First-principles data

Calculations on perovskite SrTiO3 with 6 Y for Sr and 6 Al for Ti in 8 formula units (one quasi-random cell, stress-free) with LDA (remark: not checked against measurements) yield a ΔE vs. 0.25 SrTiO3 (perovskite) + 0.75 YAlO3 (perovskite) of 147.3 meV per formula unit.